Computed values

SrCaPtAl intermetallic (space group No. 160), Au atom occupying a Pt lattice site (Au_Pt), 7.69% Au doping by r2SCAN+SOC -> electronic density of states near the Fermi level (within about 0.4 eV) 0.732 states/eV per atom
ScCu5 intermetallic (space group No. 216) by MS-PBEl -> electronic density of states near the Fermi level (within about 0.4 eV) 0.531 states/eV per atom
cesium arsenide (Cs3As) (space group No. 185), S atom occupying an As lattice site (S_As), 1 of 6 replaced by PBEsol -> electronic density of states near the Fermi level (within about 0.4 eV) 0.290 states/eV per atom
niobium gallium carbide MAX phase, Zr atom occupying a Nb lattice site (Zr_Nb), 1 of 16 replaced by HSE06 -> electronic density of states near the Fermi level (within about 0.4 eV) 0.320 states/eV per atom
V8Zn intermetallic (space group No. 139), Mo atom occupying a vanadium lattice site (Mo_V) (next to 12 V and 2 Zn), 1 of 24 replaced by r²SCAN -> electronic density of states near the Fermi level (within about 0.4 eV) 1.183 states/eV per atom
nickel gold tin antimonide NiAuSnSb (space group No. 156) by r2SCAN+rVV10 -> electronic density of states near the Fermi level (within about 0.4 eV) 0.406 states/eV per atom
Mg2Rh2Al intermetallic (space group No. 127), neutral Mg vacancy (V_Mg), supercell size: 40 atoms by HSE06 -> electronic density of states near the Fermi level (within about 0.4 eV) 0.154 states/eV per atom
ordered Mn2FeGe0.5Si0.5 (space group No. 115), neutral antisite Si on the Mn sublattice (Si_Mn) (site 3 of 3), supercell size: 32 atoms by r²SCAN -> electronic density of states near the Fermi level (within about 0.4 eV) 0.616 states/eV per atom, spin polarisation near the Fermi level -2.35 %, total spin magnetic moment of the cell 59.73 μB, largest local magnetic moment (spin contribution) 3.301 μB
PdAu7Ag4 intermetallic (space group No. 2), neutral antisite Pd on the Ag sublattice (Pd_Ag) (next to 3 Ag, 8 Au and 1 Pd), supercell size: 24 atoms by r2SCAN+D3(BJ)-ATM -> electronic density of states near the Fermi level (within about 0.4 eV) 0.282 states/eV per atom
Ba2Mg3Ag (space group R-3m), Cs substituting for Ba, 1 in 8 by r²SCAN -> electronic density of states near the Fermi level (within about 0.4 eV) 0.786 states/eV per atom
HgSb2 (space group P-3m1), neutral N interstitial, 27-atom cell by PBEsol -> electronic density of states near the Fermi level (within about 0.4 eV) 0.350 states/eV per atom
lanthanum copper manganese germanide La2Cu3MnGe4 (space group No. 21), Si atom occupying a Ge lattice site (Si_Ge) (site 1 of 3), 1 of 12 replaced by r²SCAN -> electronic density of states near the Fermi level (within about 0.4 eV) 0.292 states/eV per atom, spin polarisation near the Fermi level 14.80 %, total spin magnetic moment of the cell 12.26 μB, largest local magnetic moment (spin contribution) 3.952 μB
Co2Ni2InSnSb2 (space group No. 25) by HSE06 -> electronic density of states near the Fermi level (within about 0.4 eV) 0.352 states/eV per atom, arithmetic mean of the Voigt and Reuss shear moduli 53.81 GPa, E_VRH 141.8 GPa, highest phonon frequency at q = 0 for the cell used in the calculation 273.9 cm⁻¹, mixing enthalpy with respect to Pmma CoNiInSb and Pmma CoNiSnSb 77.59 meV atom⁻¹, VRH Poisson's ratio 0.317
platinum nickel germanide PtNi3Ge4 (space group No. 6) by r²SCAN -> electronic density of states near the Fermi level (within about 0.4 eV) 0.314 states/eV per atom
Ti5VN3 (space group Cmmm), O substituting for N (site 4 of 4), 1 in 12 by r2SCAN+D3(BJ) -> electronic density of states near the Fermi level (within about 0.4 eV) 0.515 states/eV per atom
CoSn4 (space group I41/acd) by r²SCAN -> electronic density of states near the Fermi level (within about 0.4 eV) 0.429 states/eV per atom
MnNi4Si2Ge4 (space group I-42m) by r²SCAN -> electronic density of states near the Fermi level (within about 0.4 eV) 0.380 states/eV per atom, spin polarisation near the Fermi level -11.29 %, largest local magnetic moment (spin contribution) 4.189 μB, mixing enthalpy with respect to I-42m MnNi4Ge6 and I-42m MnNi4Si6 -1.573 meV atom⁻¹
hexagonal vanadium diboride, Gd atom occupying a vanadium lattice site (Gd_V), 1 of 8 replaced by PBEsol+SOC -> electronic density of states near the Fermi level (within about 0.4 eV) 0.407 states/eV per atom, total spin magnetic moment of the cell 6.504 μB, largest local magnetic moment (spin contribution) 6.610 μB, maximum absolute site-resolved orbital moment m_orb 0.015 μB
Y2ScGa2 (space group P4/mbm) by r2SCAN+SOC -> electronic density of states near the Fermi level (within about 0.4 eV) 0.876 states/eV per atom
Hf3Cu2Zn3 (space group P-62m), neutral Xe interstitial, 24-atom cell by OFR2 -> electronic density of states near the Fermi level (within about 0.4 eV) 0.591 states/eV per atom
calcium rhodium aluminum silicide Ca2Rh3AlSi4 (space group No. 115), neutral antisite Rh on the Ca sublattice (Rh_Ca), supercell size: 30 atoms by PBEsol -> electronic density of states near the Fermi level (within about 0.4 eV) 0.464 states/eV per atom
Pt2Ni3 (space group R-3m), Au substituting for Pt, 12.5% Au by PBEsol -> electronic density of states near the Fermi level (within about 0.4 eV) 1.456 states/eV per atom, spin polarisation near the Fermi level -54.23 %, total spin magnetic moment of the cell 9.429 μB, largest local magnetic moment (spin contribution) 0.758 μB
Ag6Ni2RhAu3 intermetallic (space group No. 65) by r²SCAN -> electronic density of states near the Fermi level (within about 0.4 eV) 0.891 states/eV per atom, arithmetic mean of the Voigt and Reuss shear moduli 35.01 GPa, E_VRH 96.67 GPa, mixing enthalpy with respect to P4/mmm Ag2NiAu and P4/mmm Ag2RhAu 6.635 meV atom⁻¹, VRH Poisson's ratio 0.381, longitudinal wave speed cL in a polycrystal 3.782 km/s
Al8N4As3P (space group No. 8) by r²SCAN -> electronic density of states near the Fermi level (within about 0.4 eV) 0.040 states/eV per atom, mixing enthalpy with respect to Pmn21 Al2NP and Pmn21 Al2NAs 2.463 meV atom⁻¹